NiZn3 [I4/mmm] (on the lattice of NiAu3) was studied in PBEsol, where its net magnetization equals 0.00 μ_B/atom.
Within PBEsol, trigonal RbPtO₆I [P312, #149] (with the lattice vectors of KPtO₆I) is found to have an incompressibility of 75 GPa.
Within PBEsol, hexagonal Hf₄C₂AsSe [P6̄m2, #187] is found to have an enthalpy of formation of -1.15 eV/atom.
trigonal MgIr₂Sn₂ [P3̄m1, #164] was studied in HSE12s, where its density of states within about 0.2 eV of the Fermi energy equals 0.317 states/eV per atom.
monoclinic MgZnO₂ [C2/m, #12] (-1.5% (001) biaxial strain) was studied in r²SCAN, where its lattice parameter a equals 19.36 Å, its cell length b equals 2.953 Å, its cell parameter along the c axis equals 5.238 Å, its calculated density equals 5.421 g/cm³, its mean NN distance equals 2.089 Å and its shortest Zn–neighbor distance in the first coordination shell equals 2.103 Å.
tetragonal Co₂Pd₂Fe [I4mm, #107] was studied in mBEEF (remark: doubtful: it relaxed to a cell whose proportions differ from the given one's by over 8%), where its density of states within about 0.2 eV of the Fermi energy equals 0.721 states/eV per atom, its near-EF spin polarization equals -64.54 % and its maximum site-projected spin moment equals 3.127 μB.
hexagonal MgSiB₄ [P6/mmm, #191] was studied in PBEsol, where its cell volume per atom equals 8.9 Å^3/atom.
trigonal CsKTeSe [P3m1, #156] (with the lattice vectors of CsRbTeSe) was studied in rSCAN, where its direction-averaged hole mass mh (harmonic mean) equals 1.740 m0.